DFT results

* orthorhombic CuBe4O5 (copper beryllium oxide) in Imma, No. 74: r2SCAN+U net spin moment 0.00 Bohr magnetons per atom
* tetragonal CrI2 (chromium iodide) in I41/amd, No. 141: DFT-HSE06 calculated minimum direct band gap 2.48 eV
* rhombohedral BeB12N2 in R-3m, No. 166: r2SCAN+rVV10 cell volume per atom 7.2 Å^3/atom
* Ba2In2SnN4 in P21/m: DFT-r2SCAN ΔE_f -0.42 eV atom⁻¹
* SrHfS4 in P21: r2SCAN+rVV10 mass per unit volume 5.24 g/cm^3, energy above the convex hull of competing phases 95 meV/atom, cohesive energy (E_coh) 5.16 eV atom⁻¹
* HgIn2Te2 in P-3m1: r2SCAN+rVV10 net spin moment 0.00 Bohr magnetons per atom
* triclinic Mg2TiNbO5N(001) surface in P-1, No. 2: DFT-r2SCAN γ_surf 1.13 J/m²
* monoclinic VSb3S6 in P21/m, No. 11: r2SCAN+rVV10 (remark: the magnetic order is undecided) max. atomic moment 1.71 μ_B, magnetisation μ_0M 0.00 T, energy gain of the FM state over the most stable alternative spin configuration 0.0 meV per magnetic atom
* hexagonal Zr5CSb3 in P63/mcm, No. 193: DFT-r2SCAN mass per unit volume 7.70 g/cm^3, energy above the convex hull of competing phases -11 meV/atom, cohesive energy (E_coh) 5.74 eV atom⁻¹, density of states at the Fermi energy 0.69 per eV per atom
* monoclinic Cu2WS7 (copper tungsten sulfide) in P21, No. 4: r2SCAN+D4 ΔE_f -0.35 eV atom⁻¹
* tetragonal MnGaSi (manganese gallium silicide) in P4/mmm, No. 123, nonmagnetic calculation: DFT-r2SCAN mass per unit volume 6.37 g/cm^3, cohesive energy (E_coh) 3.62 eV atom⁻¹, density of states at the Fermi energy 0.622 per eV per atom
* orthorhombic AgTiNS in Pmmn, No. 59: r2SCANh ΔE_f -1.09 eV atom⁻¹
* Cr2GaC in R-3m, double counting: fixed, bands: r2scan, kelvin: 600: r2SCAN+DMFT at 600 K with a fixed double counting minimum of the magnetic-ion character at the VBM and at the CBM (DMFT, 0 if gapless or if the gap is set by a wide band) 0.00 %
* triclinic Sn2GeSi in P-1, No. 2: DFT-r2SCAN cell volume per atom 28.4 Å^3/atom
* cubic Hf-Ag-In compound HfAgIn in F-43m, No. 216: DFT-r2SCAN cell volume per atom 22.1 Å^3/atom
* Co2GeB in P-6m2: DFT-r2SCAN cell volume per atom 10.4 Å^3/atom